La/Sc co-doped HfO₂ (6.25/6.25 cat.%, antipolar o-phase, Pbca) with 3.12% of its O sites vacant for charge balance, stress-free, one quasi-random Hf28La2Sc2O62 cell by DFT-PBEsol (remark: not checked against measurements) → energy relative to the polar Pca21 phase -10.6 meV per formula unit
atomic H adsorbed on Ir(111) precovered with 2.5 (EtCp) per nm², 1.61 nm² cell by optB88-vdW//rev-vdW-DF2 (remark: the same calculation in rev-vdW-DF2 missed its lab check on clean surfaces) → formation energy (against H2(g)) -0.38 eV